B6C in C2/m / DFT-r2SCAN / bulk modulus B: 221 GPa
CoScO3 in R3c / r²SCAN+rVV10 / bulk modulus B: 207 GPa